| formula | space group | system | theory | linear thermal expansion coefficient at room temperature from molecular dynamics with a DFT-corrected potential [×10⁻⁶ K⁻¹] |
|---|---|---|---|---|
| tetragonal TlCu5Se3 | P4/mmm | temperature: 800 | PET-MAD corrected by r2SCAN, by classical dynamics at 300 K | 27.6 |